1. α-cristobalite SiO2(101) with 4.9 single silanols per nm², band of the Hf-Cl stretch of Cl bonded to Hf (one mode per cell) at the reacting site after the step O-HfCl3* + H2 → O-HfHCl2* + HCl (earlier: HfCl4 binds at O-H and loses Cl as HCl), 1.6 nm² cell: HSE06-D3(BJ) (remark: not checked against measurements; the product may have lower forms) infrared intensity I$_{⊥}$ (per cell, field perpendicular to the surface plane) 37 km/mol